Simulation summary

When La3GdO6 (space group Pm) is calculated with DFT (r2SCAN), the volume is 15.9 Å³/atom.
We ran r2SCAN+rVV10 on AlLiPH (space group P3m1) and found that its volume is 15.7 Å³/atom.